Relaxed structures from a DFT study of these cases:
- a Ga vacancy with added 3 H near the interface of Al2O3 on GaN(0001)
- a Ga vacancy near the interface of Al2O3 on GaN(0001)

They can include metastable forms and reference structures, such as a clean host or a free molecule. Learned potentials proposed many of the starting structures, and made any amorphous part.

A periodic cell (Al52Ga74H7N75O79, charge +2), relaxed in r2SCAN:
287
Lattice="11.4785 0 0 -0.4415 11.47 0 -0.3313 -0.3754 23.6772" pbc="T T T"
N 7.854 5.497 0.042
N 0.79 10.086 0.033
N 8.736 2.459 0.108
N 2.522 4.011 0.07
N 10.945 4.788 0.12
N 6.958 8.553 0.149
N 6.535 0.175 0.223
N 0.332 1.69 0.183
N 4.742 6.265 0.163
N 3.899 9.364 0.183
N 1.679 7.064 0.251
N 10.037 7.833 0.301
N 9.148 10.889 0.286
Ga 5.154 1.485 0.66
Ga 2.155 2.2 0.684
Ga 7.35 3.739 0.665
Ga 4.306 4.471 0.741
Ga 2.539 10.629 0.73
Ga 8.295 0.736 0.84
Ga 10.471 3.012 0.757
Ga 1.218 5.245 0.788
Ga 9.57 6.005 0.798
Ga 6.548 6.752 0.762
Ga 3.476 7.574 0.808
Ga 0.337 8.358 0.826
Ga 5.664 9.831 0.809
Ga 10.963 11.34 0.783
Ga 8.677 9.086 0.881
N 5.186 1.447 2.656
N 2.112 2.209 2.662
N 10.503 2.978 2.715
N 7.397 3.733 2.672
N 4.307 4.494 2.708
N 1.228 5.268 2.738
N 6.53 6.79 2.727
N 2.541 10.627 2.7
N 10.955 11.381 2.731
N 8.287 0.699 2.77
N 9.614 6.018 2.753
N 3.438 7.564 2.75
N 0.355 8.333 2.766
N 8.723 9.094 2.806
N 5.65 9.86 2.75
Ga 3.434 0.942 3.326
Ga 0.357 1.703 3.346
Ga 5.642 3.217 3.323
Ga 6.509 0.189 3.355
Ga 8.731 2.488 3.362
Ga 2.55 3.979 3.35
Ga 10.945 4.751 3.379
Ga 7.843 5.501 3.353
Ga 4.765 6.274 3.35
Ga 1.675 7.047 3.387
Ga 10.06 7.806 3.382
Ga 6.956 8.571 3.394
Ga 3.874 9.359 3.354
Ga 0.797 10.116 3.388
Ga 9.181 10.889 3.382
N 6.522 0.191 5.305
N 3.425 0.952 5.288
N 0.351 1.707 5.308
N 8.746 2.479 5.32
N 5.646 3.234 5.287
N 2.542 3.992 5.313
N 10.949 4.756 5.335
N 7.855 5.524 5.306
N 4.765 6.295 5.307
N 1.67 7.05 5.341
N 10.068 7.814 5.338
N 6.968 8.594 5.337
N 3.874 9.363 5.305
N 0.787 10.116 5.334
N 9.185 10.89 5.33
Ga 5.188 1.457 5.936
Ga 7.409 3.747 5.943
Ga 4.314 4.508 5.925
Ga 6.536 6.804 5.944
Ga 3.441 7.579 5.941
Ga 5.637 9.88 5.947
Ga 2.554 10.641 5.947
Ga 11.388 -0.069 5.971
Ga 8.291 0.692 5.951
Ga 2.105 2.214 5.972
Ga 10.512 2.975 5.979
Ga 1.228 5.268 5.985
Ga 9.615 6.029 5.961
Ga 0.348 8.335 5.977
Ga 8.744 9.104 5.959
N -0.081 -0.071 7.918
N 8.305 0.677 7.902
N 5.184 1.459 7.879
N 2.101 2.219 7.934
N 10.528 2.97 7.941
N 7.422 3.748 7.89
N 4.313 4.521 7.871
N 9.621 6.024 7.913
N 6.557 6.82 7.888
N 3.444 7.586 7.891
N 0.36 8.329 7.943
N 8.771 9.102 7.908
N 5.645 9.89 7.892
N 2.557 10.648 7.884
N 1.225 5.276 7.956
Ga 6.525 0.211 8.543
Ga 8.746 2.459 8.534
Ga 5.644 3.239 8.493
Ga 4.788 6.306 8.484
Ga 10.071 7.801 8.55
Ga 6.988 8.625 8.511
Ga 3.877 9.382 8.525
Ga 3.433 0.944 8.574
Ga 0.357 1.677 8.634
Ga 2.573 3.994 8.566
Ga 10.925 4.76 8.599
Ga 7.856 5.529 8.557
Ga 1.698 7.066 8.552
Ga 0.812 10.123 8.578
Ga 9.205 10.886 8.575
N 5.638 3.26 10.41
N 4.815 6.323 10.405
N 6.986 8.678 10.442
N 6.505 0.262 10.483
N 3.421 0.966 10.522
N 8.743 2.462 10.464
N 2.593 4.009 10.534
N 7.826 5.528 10.517
N 1.792 7.006 10.534
N 9.958 7.731 10.497
N 3.869 9.402 10.466
N 0.861 10.236 10.464
N 9.224 10.892 10.522
N 0.349 1.65 10.619
N 10.898 4.757 10.577
H 1.161 7.731 10.88
H 10.837 8.065 10.889
Ga 10.467 2.928 11.146
Ga 7.39 3.72 11.053
Ga 4.392 4.56 11.065
Ga 1.221 5.241 11.121
Ga 6.54 6.875 11.079
Ga 3.566 7.615 11.084
Ga 8.742 9.143 11.117
Ga 5.643 9.946 11.057
Ga 8.288 0.684 11.172
Ga 5.17 1.529 11.158
Ga 2.122 2.226 11.214
Ga 2.549 10.642 11.203
Ga 9.532 5.987 11.304
Ga -0.506 11.246 11.31
H 8.325 0.611 12.703
O 6.647 7.413 12.833
O 4.816 1.9 12.927
O 7.309 3.339 12.865
O 4.839 4.762 12.893
O 1.077 5.059 12.939
O 3.95 7.533 12.876
O 9.158 8.951 12.924
O 5.374 10.017 12.874
O 1.813 2.446 13.053
O 10.357 2.957 13.064
O 9.046 6.12 13.139
O -0.209 10.701 13.102
O 2.571 10.838 13.088
H 1.205 8.35 13.473
O 0.392 7.829 13.574
Al 5.603 3.272 13.744
Al 8.2 7.686 13.688
Al 0.451 3.562 13.799
Al 5.356 8.409 13.816
Al 8.699 2.866 13.885
Al 4.15 6.072 13.877
Al 4.186 10.897 13.921
Al 10.579 9.268 14.124
Al 0.883 6.238 14.31
Al 1.144 11.237 14.319
Al 2.808 2.444 14.55
O 2.62 6.11 14.742
O 8.618 1.302 14.754
O -0.405 5.033 14.805
Al 9.3 5.68 14.919
O 7.005 8.645 14.859
O 5.499 0.469 15.03
O 4.125 3.581 14.986
O 5.163 6.88 15.041
O 4.263 9.419 14.963
O 0.371 0.859 15.145
O 9.618 7.59 15.105
O 2.997 0.786 15.223
O 6.617 2.956 15.235
O 8.899 3.977 15.191
O 0.749 9.758 15.28
O 9.458 10.259 15.261
Al 10.121 0.534 15.39
O 1.346 3.183 15.378
Al 6.992 1.165 15.609
O 7.552 5.935 15.723
Al 7.962 9.661 15.974
Al 6.534 7.335 16.144
Al 7.425 4.197 16.309
O 0.797 6.458 16.362
Al 4.464 0.848 16.507
Al 2.533 6.496 16.46
Al -0.145 5 16.591
O 7.233 11.101 16.579
Al 0.615 1.992 16.656
Al 4.328 3.949 16.721
Al 4.079 9.168 16.657
O 2.587 8.215 16.85
O 10.305 1.48 16.857
Al 1.012 9.169 16.899
O 9.805 5.815 16.999
Al 9.619 7.591 17.006
O 7.984 8.285 17.101
O 6.116 1.442 17.224
O 3.781 2.371 17.288
O 5.327 8.053 17.347
O 5.896 4.513 17.373
O 3.207 5.201 17.427
O 10.825 8.824 17.437
O 3.95 10.755 17.458
O 0.041 3.573 17.553
O 8.493 3.825 17.786
Al 7.108 0.369 18.099
O 1.49 1.382 18.121
Al 9.507 2.444 18.066
O 1.565 9.867 18.493
Al 9.053 5.355 18.713
O 8.462 1.173 18.786
Al 3.299 2.324 18.988
O 9.679 7.225 19.023
Al 5.063 7.674 19.066
Al 10.258 9.278 19.107
Al 1.513 -0.017 19.219
Al 5.874 4.638 19.2
O 1.608 6.636 19.341
O 8.671 10.108 19.348
O 5.88 10.777 19.256
O -0.645 11.001 19.288
Al 0.294 3.457 19.413
O 2.127 3.668 19.387
Al 2.901 5.322 19.364
O 4.625 6.01 19.421
O 3.73 8.797 19.424
Al 4.064 10.644 19.363
O 10.542 2.185 19.513
O 10.679 4.949 19.504
O 3.382 0.607 19.612
Al 1.924 8.438 19.641
Al 9.849 0.478 19.683
O 4.803 3.265 19.675
O 7.516 5.209 19.708
Al -0.232 6.668 19.849
O 6.493 8.083 19.936
Al 7.101 9.679 19.863
O 0.102 8.502 20.09
O 1.563 -0.286 21.14
O 0.518 3.605 21.327
O 3.003 5.172 21.294
O 3.956 10.613 21.323
O 9.316 0.62 21.417
O 6.719 2.072 21.351
Al 5.232 2.934 21.549
O 5.786 4.768 21.534
O 2.027 8.62 21.465
O 3.399 2.291 21.557
O 8.943 3.854 21.583
Al 7.586 5.128 21.643
O 10.783 6.327 21.585
O 7.229 9.754 21.635
Al 3.154 0.458 21.666
O 8.012 6.914 21.732
O 4.823 7.641 21.744
O 10.013 9.258 21.75
Al 2.224 3.65 21.847
Al 0.463 9.58 21.757
Al 8.339 2.126 21.89
Al 10.59 4.518 21.904
Al 6.622 8.064 21.881
Al 4.46 5.899 21.971
Al 3.651 8.994 22.001
Al 8.751 10.471 22.142
Al 9.614 7.527 22.152
H -0.022 1.296 22.838
H 6.24 -0.227 22.878
H 1.344 6.717 22.907
N 3.087 0.513 23.647
N 5.256 2.866 23.651

A periodic cell (Al52Ga74H7N75O79), relaxed in r2SCAN:
287
Lattice="11.4785 0 0 -0.4415 11.47 0 -0.3313 -0.3754 23.6772" pbc="T T T"
N 7.86 5.497 0.036
N 0.793 10.087 0.034
N 8.739 2.458 0.109
N 2.525 4.007 0.072
N 10.952 4.786 0.124
N 6.962 8.554 0.148
N 6.54 0.173 0.227
N 0.336 1.688 0.186
N 4.748 6.265 0.169
N 1.684 7.062 0.249
N 3.904 9.364 0.188
N 10.043 7.833 0.291
N 9.154 10.89 0.282
Ga 5.16 1.484 0.67
Ga 2.159 2.196 0.696
Ga 7.354 3.739 0.675
Ga 4.311 4.467 0.748
Ga 2.545 10.627 0.743
Ga 8.299 0.733 0.849
Ga 10.474 3.009 0.768
Ga 1.225 5.243 0.799
Ga 9.574 6.004 0.804
Ga 6.556 6.751 0.773
Ga 3.481 7.573 0.819
Ga 0.342 8.357 0.832
Ga 5.67 9.829 0.824
Ga 10.966 11.338 0.794
Ga 8.683 9.085 0.885
N 5.19 1.445 2.658
N 2.115 2.206 2.664
N 10.503 2.975 2.716
N 7.399 3.733 2.672
N 4.311 4.492 2.709
N 1.23 5.266 2.74
N 6.535 6.79 2.73
N 2.544 10.625 2.705
N 10.956 11.377 2.735
N 8.29 0.695 2.774
N 9.614 6.018 2.75
N 3.44 7.564 2.754
N 0.357 8.333 2.765
N 8.726 9.093 2.804
N 5.654 9.857 2.758
Ga 3.436 0.941 3.335
Ga 5.644 3.218 3.331
Ga 6.511 0.188 3.366
Ga 0.357 1.702 3.351
Ga 8.729 2.487 3.369
Ga 2.553 3.979 3.355
Ga 10.943 4.753 3.383
Ga 7.844 5.502 3.363
Ga 4.768 6.274 3.356
Ga 1.676 7.047 3.392
Ga 10.061 7.806 3.39
Ga 6.961 8.571 3.408
Ga 3.876 9.36 3.366
Ga 0.798 10.115 3.398
Ga 9.18 10.886 3.395
N 6.523 0.183 5.314
N 3.431 0.943 5.293
N 0.353 1.701 5.306
N 8.743 2.471 5.324
N 5.65 3.228 5.291
N 2.549 3.984 5.312
N 10.945 4.752 5.334
N 7.856 5.519 5.313
N 4.769 6.291 5.308
N 1.67 7.044 5.339
N 10.069 7.81 5.336
N 6.976 8.59 5.349
N 3.878 9.359 5.314
N 0.789 10.11 5.341
N 9.185 10.881 5.339
Ga 5.194 1.451 5.945
Ga 4.322 4.502 5.925
Ga 3.444 7.57 5.94
Ga 11.389 -0.075 5.973
Ga 8.293 0.682 5.963
Ga 2.109 2.203 5.967
Ga 10.511 2.967 5.973
Ga 7.413 3.741 5.953
Ga 1.229 5.257 5.974
Ga 9.618 6.03 5.973
Ga 6.54 6.798 5.954
Ga 0.346 8.322 5.986
Ga 8.757 9.091 5.986
Ga 5.645 9.871 5.962
Ga 2.558 10.634 5.955
N -0.079 -0.078 7.921
N 8.297 0.67 7.916
N 5.185 1.456 7.891
N 2.102 2.203 7.929
N 10.519 2.955 7.933
N 7.42 3.743 7.902
N 4.322 4.516 7.87
N 1.223 5.254 7.941
N 9.619 6.026 7.916
N 6.554 6.819 7.898
N 3.444 7.577 7.888
N 0.361 8.32 7.941
N 8.786 9.09 7.93
N 5.644 9.883 7.909
N 2.554 10.639 7.899
Ga 8.74 2.453 8.54
Ga 5.642 3.237 8.505
Ga 2.578 3.981 8.535
Ga 4.784 6.306 8.488
Ga 1.691 7.05 8.521
Ga 7 8.622 8.529
Ga 3.874 9.367 8.531
Ga 0.799 10.111 8.539
Ga 6.517 0.206 8.558
Ga 3.434 0.937 8.571
Ga 0.348 1.677 8.617
Ga 10.908 4.751 8.572
Ga 7.856 5.532 8.561
Ga 9.201 10.878 8.58
Ga 10.088 7.785 8.657
N 5.63 3.255 10.433
N 4.791 6.331 10.413
N 6.484 0.258 10.51
N 3.41 0.936 10.528
N 8.736 2.449 10.478
N 2.608 3.977 10.501
N 10.875 4.739 10.547
N 7.807 5.521 10.523
N 1.771 6.959 10.505
N 7.004 8.679 10.46
N 3.858 9.384 10.476
N 0.832 10.19 10.486
N 9.221 10.888 10.529
N 0.341 1.659 10.614
N 10.087 7.74 10.569
H 0.993 7.553 10.793
H 0.51 9.28 10.815
Ga 1.212 5.18 11.01
Ga 10.465 2.937 11.135
Ga 7.392 3.717 11.05
Ga 4.385 4.566 11.063
Ga 6.531 6.88 11.071
Ga 3.518 7.604 11.094
Ga 8.841 9.081 11.094
Ga 5.65 9.926 11.064
Ga 8.282 0.663 11.179
Ga 5.144 1.531 11.175
Ga 2.124 2.213 11.181
Ga 9.537 6.049 11.243
Ga 2.57 10.634 11.205
Ga -0.091 -0.151 11.304
H -0.262 7.673 12.454
H 8.316 0.618 12.714
O 1.082 5.014 12.849
O 6.592 7.392 12.844
O 7.305 3.351 12.875
O 4.785 4.784 12.909
O 3.888 7.517 12.895
O 5.332 10.007 12.879
O 4.746 1.956 12.957
O 1.831 2.429 13.02
O 9.093 8.98 12.953
O 10.388 2.982 13.082
O 9.047 6.14 13.144
O -0.239 10.717 13.085
O 2.558 10.834 13.084
O 0.171 7.791 13.327
Al 5.603 3.315 13.747
Al 8.153 7.683 13.672
Al 0.509 3.542 13.787
Al 5.306 8.396 13.81
Al 8.721 2.901 13.884
Al 4.055 6.07 13.911
Al 4.161 10.901 13.945
Al 0.85 6.29 14.032
Al 10.544 9.266 14.11
Al 1.135 11.145 14.304
Al 2.883 2.385 14.473
O 8.646 1.336 14.762
O 2.463 6.17 14.764
O -0.305 5.174 14.857
Al 9.323 5.733 14.922
O 6.96 8.632 14.864
O 5.534 0.477 15.013
O 4.123 3.603 14.991
O 4.252 9.428 14.977
O 5.085 6.865 15.069
O 9.595 7.625 15.135
O 3.054 0.733 15.202
O 0.418 0.782 15.184
O 6.636 2.978 15.233
O 8.945 4.02 15.183
O 0.695 9.625 15.229
O 9.434 10.272 15.25
O 1.395 3.122 15.332
Al 10.143 0.531 15.385
Al 7.018 1.181 15.598
O 7.518 5.944 15.69
Al 7.948 9.649 15.957
Al 6.495 7.328 16.137
Al 7.442 4.221 16.296
Al 4.494 0.846 16.501
Al 2.45 6.507 16.503
Al 0.65 1.999 16.632
O 7.24 11.102 16.568
Al 4.327 3.961 16.723
Al -0.153 5.097 16.657
Al 4.075 9.174 16.667
O 10.333 1.502 16.834
O 0.745 6.57 16.79
O 2.601 8.227 16.841
Al 0.961 9.059 16.88
O 9.734 5.832 16.984
Al 9.587 7.616 17.033
O 7.945 8.292 17.11
O 6.139 1.45 17.216
O 3.801 2.368 17.282
O 5.902 4.518 17.375
O 3.207 5.211 17.419
O 5.319 8.06 17.358
O 10.749 8.897 17.439
O 0.069 3.595 17.512
O 3.977 10.764 17.467
O 8.494 3.826 17.778
Al 9.524 2.454 18.039
Al 7.127 0.369 18.086
O 1.508 1.395 18.122
O 1.541 9.843 18.463
Al 9.049 5.364 18.708
O 8.484 1.179 18.763
Al 3.296 2.318 18.976
O 9.679 7.229 19.021
Al 5.063 7.679 19.07
Al 10.263 9.308 19.121
Al 1.529 -0.028 19.197
Al 5.88 4.636 19.202
O 5.899 10.793 19.26
O -0.636 11.026 19.304
Al 0.31 3.475 19.382
O 2.138 3.674 19.373
O 10.701 4.966 19.447
Al 2.916 5.324 19.377
O 4.635 6.012 19.419
O 1.651 6.643 19.428
O 3.736 8.814 19.427
O 8.677 10.127 19.362
Al 4.086 10.653 19.368
O 10.552 2.208 19.492
O 3.389 0.599 19.602
Al 1.932 8.448 19.647
Al 9.859 0.503 19.684
O 4.805 3.265 19.675
O 7.522 5.208 19.709
Al -0.214 6.672 19.83
O 6.492 8.092 19.94
Al 7.109 9.683 19.866
O 0.106 8.505 20.084
O 1.576 -0.288 21.134
O 6.729 2.084 21.341
O 0.526 3.623 21.31
O 3.03 5.15 21.303
O 3.972 10.619 21.328
O 9.322 0.633 21.414
O 5.795 4.771 21.531
O 2.034 8.64 21.47
O 3.399 2.285 21.551
Al 5.236 2.936 21.558
O 8.957 3.858 21.579
O 10.778 6.318 21.565
O 7.235 9.758 21.636
Al 3.158 0.456 21.677
Al 7.594 5.131 21.654
O 8.015 6.92 21.726
O 4.824 7.641 21.742
O 10.019 9.263 21.741
Al 0.471 9.588 21.767
Al 8.343 2.134 21.901
Al 2.228 3.645 21.857
Al 10.601 4.517 21.923
Al 6.626 8.069 21.89
Al 4.47 5.897 21.986
Al 3.658 9 22.012
Al 9.621 7.527 22.145
Al 8.758 10.479 22.142
H -0.019 1.292 22.842
H 6.244 -0.232 22.883
H 1.352 6.715 22.906
N 3.091 0.51 23.649
N 5.26 2.865 23.646

A periodic cell (Al52Ga74H7N75O79), relaxed in r2SCAN:
287
Lattice="11.4785 0 0 -0.4415 11.47 0 -0.3313 -0.3754 23.6772" pbc="T T T"
N 7.856 5.498 0.039
N 0.791 10.087 0.031
N 8.739 2.458 0.11
N 2.525 4.013 0.071
N 10.949 4.787 0.122
N 6.958 8.555 0.15
N 6.536 0.176 0.226
N 0.334 1.691 0.185
N 4.741 6.267 0.166
N 3.899 9.366 0.186
N 1.679 7.066 0.251
N 10.038 7.834 0.301
N 9.15 10.889 0.287
Ga 5.156 1.487 0.672
Ga 2.155 2.202 0.697
Ga 7.354 3.739 0.678
Ga 2.541 10.631 0.742
Ga 10.473 3.012 0.77
Ga 4.307 4.473 0.754
Ga 1.22 5.247 0.8
Ga 9.572 6.004 0.808
Ga 6.549 6.751 0.774
Ga 3.476 7.575 0.821
Ga 0.338 8.36 0.836
Ga 5.664 9.832 0.823
Ga 10.965 11.341 0.794
Ga 8.296 0.735 0.851
Ga 8.678 9.085 0.892
N 5.184 1.453 2.658
N 2.111 2.216 2.665
N 10.501 2.982 2.718
N 7.394 3.737 2.673
N 4.304 4.5 2.712
N 1.226 5.274 2.739
N 6.526 6.794 2.73
N 2.539 10.633 2.704
N 10.954 11.385 2.735
N 8.286 0.703 2.774
N 9.61 6.022 2.754
N 3.435 7.571 2.754
N 0.353 8.34 2.768
N 8.72 9.098 2.81
N 5.647 9.864 2.756
Ga 3.43 0.951 3.337
Ga 5.637 3.227 3.334
Ga 6.506 0.195 3.365
Ga 0.354 1.711 3.355
Ga 8.727 2.495 3.371
Ga 2.546 3.989 3.364
Ga 10.943 4.758 3.389
Ga 7.837 5.508 3.362
Ga 4.759 6.283 3.365
Ga 1.672 7.053 3.397
Ga 10.058 7.81 3.393
Ga 6.952 8.576 3.405
Ga 3.869 9.365 3.369
Ga 0.795 10.121 3.4
Ga 9.178 10.894 3.391
N 6.519 0.194 5.312
N 3.424 0.96 5.292
N 0.35 1.713 5.31
N 8.743 2.484 5.325
N 5.64 3.241 5.292
N 2.537 4.003 5.32
N 10.947 4.762 5.338
N 7.846 5.528 5.31
N 4.756 6.304 5.316
N 1.665 7.056 5.339
N 10.064 7.817 5.342
N 6.965 8.597 5.343
N 3.87 9.366 5.315
N 0.786 10.12 5.342
N 9.184 10.894 5.334
Ga 5.188 1.463 5.942
Ga 4.309 4.515 5.937
Ga 11.389 -0.063 5.973
Ga 8.291 0.694 5.957
Ga 2.105 2.224 5.977
Ga 10.512 2.981 5.983
Ga 7.405 3.75 5.95
Ga 1.225 5.281 6.006
Ga 9.611 6.028 5.963
Ga 6.528 6.806 5.955
Ga 3.427 7.581 5.966
Ga 0.35 8.33 5.991
Ga 8.744 9.105 5.962
Ga 5.635 9.881 5.957
Ga 2.556 10.649 5.954
N -0.077 -0.063 7.922
N 8.302 0.682 7.908
N 5.184 1.468 7.886
N 2.099 2.232 7.938
N 10.523 2.975 7.945
N 7.413 3.752 7.896
N 4.306 4.531 7.881
N 9.607 6.023 7.91
N 6.543 6.827 7.897
N 3.419 7.596 7.909
N 0.348 8.338 7.945
N 8.764 9.109 7.909
N 5.639 9.896 7.901
N 2.557 10.66 7.893
N 1.214 5.293 7.968
Ga 6.519 0.218 8.543
Ga 8.74 2.468 8.533
Ga 5.632 3.253 8.498
Ga 4.762 6.325 8.5
Ga 10.061 7.798 8.535
Ga 6.982 8.63 8.513
Ga 3.868 9.382 8.537
Ga 0.806 10.127 8.531
Ga 3.43 0.962 8.569
Ga 0.354 1.692 8.624
Ga 2.557 4.018 8.576
Ga 10.92 4.771 8.602
Ga 7.841 5.537 8.557
Ga 9.204 10.892 8.566
Ga 1.671 7.086 8.668
N 5.632 3.268 10.422
N 4.795 6.344 10.421
N 7.009 8.68 10.448
N 6.507 0.262 10.489
N 3.419 0.977 10.523
N 8.743 2.463 10.469
N 2.584 4.016 10.542
N 7.806 5.527 10.52
N 9.963 7.709 10.486
N 3.874 9.404 10.479
N 0.875 10.184 10.477
N 9.24 10.892 10.52
N 0.354 1.646 10.623
N 10.894 4.756 10.584
N 1.694 7.085 10.601
H 10.919 7.873 10.809
H 0.789 9.205 10.764
Ga 7.385 3.718 11.049
Ga 5.652 9.935 11.049
Ga 5.169 1.536 11.149
Ga 10.48 2.936 11.129
Ga 4.378 4.577 11.055
Ga 1.231 5.323 11.102
Ga 6.519 6.883 11.072
Ga 3.455 7.606 11.084
Ga 8.783 9.132 11.104
Ga 8.294 0.682 11.163
Ga 2.127 2.249 11.202
Ga 2.606 10.677 11.193
Ga 9.521 5.971 11.282
Ga -0.498 11.288 11.295
H 8.348 0.612 12.696
H 0.804 7.938 12.717
O 6.644 7.413 12.835
O 4.833 1.87 12.94
O 7.309 3.332 12.87
O 4.832 4.748 12.904
O 1.087 5.039 12.932
O 3.968 7.539 12.871
O 9.16 8.956 12.926
O 5.395 10.027 12.875
O 1.819 2.425 13.054
O 10.365 2.944 13.066
O 9.027 6.111 13.135
O -0.189 10.683 13.075
O 2.588 10.861 13.087
O 0.286 7.753 13.518
Al 5.603 3.263 13.74
Al 8.201 7.685 13.67
Al 0.464 3.552 13.78
Al 5.352 8.412 13.797
Al 8.71 2.861 13.872
Al 4.153 6.083 13.858
Al 4.205 10.909 13.909
Al 10.605 9.253 14.1
Al 0.888 6.226 14.28
Al 1.156 11.203 14.302
Al 2.809 2.422 14.545
O 2.622 6.094 14.73
O 8.62 1.301 14.758
O -0.403 5.028 14.805
Al 9.302 5.675 14.897
O 7.008 8.638 14.859
O 5.504 0.466 15.046
O 4.125 3.546 14.998
O 5.156 6.874 15.05
O 4.276 9.428 14.959
O 0.381 0.833 15.133
O 9.619 7.576 15.11
O 2.997 0.774 15.246
O 6.612 2.954 15.245
O 8.896 3.974 15.185
O 9.466 10.251 15.249
O 0.733 9.727 15.268
Al 10.128 0.523 15.374
O 1.345 3.168 15.374
Al 6.996 1.168 15.612
O 7.556 5.93 15.742
Al 7.971 9.655 15.963
Al 6.534 7.333 16.135
Al 7.429 4.193 16.309
O 0.802 6.462 16.358
Al 2.542 6.492 16.439
Al 4.463 0.844 16.514
Al 0.622 1.976 16.639
Al -0.141 4.999 16.583
Al 4.086 9.167 16.647
O 7.241 11.093 16.576
Al 4.33 3.938 16.722
O 10.311 1.473 16.84
O 2.597 8.209 16.843
Al 1.01 9.146 16.886
O 9.815 5.812 17.016
Al 9.618 7.584 16.993
O 7.989 8.288 17.102
O 6.124 1.435 17.234
O 3.791 2.365 17.316
O 5.334 8.057 17.348
O 5.898 4.501 17.382
O 3.209 5.199 17.42
O 10.826 8.81 17.441
O 0.037 3.566 17.547
O 3.957 10.747 17.463
O 8.501 3.818 17.786
Al 7.122 0.359 18.096
O 1.475 1.36 18.105
Al 9.527 2.441 18.054
O 1.564 9.856 18.483
Al 9.061 5.351 18.714
O 8.477 1.168 18.775
Al 3.336 2.329 19.023
O 9.679 7.225 19.038
Al 5.065 7.673 19.062
Al 10.254 9.261 19.111
Al 1.514 -0.026 19.207
Al 5.883 4.639 19.208
O 1.612 6.633 19.343
O 8.67 10.103 19.342
O 5.887 10.774 19.258
O -0.644 10.987 19.292
Al 0.304 3.454 19.406
O 2.136 3.664 19.375
Al 2.905 5.321 19.357
O 4.628 6.008 19.411
O 3.732 8.794 19.42
Al 4.069 10.639 19.362
O 10.553 2.179 19.509
O 10.69 4.947 19.5
O 3.385 0.601 19.606
Al 1.927 8.437 19.64
Al 9.855 0.473 19.682
O 4.822 3.265 19.692
O 7.525 5.206 19.711
Al -0.229 6.664 19.852
O 6.492 8.079 19.937
Al 7.104 9.672 19.865
O 0.108 8.496 20.092
O 1.568 -0.29 21.133
O 6.729 2.076 21.349
O 0.526 3.608 21.321
O 3.012 5.167 21.289
O 3.958 10.61 21.321
O 9.317 0.616 21.413
O 3.396 2.289 21.541
O 5.791 4.776 21.534
O 2.032 8.62 21.463
Al 5.244 2.937 21.576
O 8.951 3.852 21.582
O 10.784 6.322 21.586
O 7.233 9.751 21.633
Al 3.153 0.454 21.676
Al 7.592 5.129 21.66
O 8.015 6.916 21.73
O 4.822 7.641 21.741
O 10.013 9.257 21.742
Al 0.466 9.58 21.764
Al 8.345 2.126 21.901
Al 2.228 3.651 21.86
Al 10.597 4.514 21.916
Al 6.623 8.063 21.893
Al 4.46 5.899 21.983
Al 3.652 8.994 22.012
Al 8.754 10.47 22.15
Al 9.617 7.526 22.158
H -0.02 1.297 22.841
H 6.242 -0.227 22.882
H 1.345 6.72 22.909
N 3.088 0.515 23.645
N 5.256 2.869 23.647
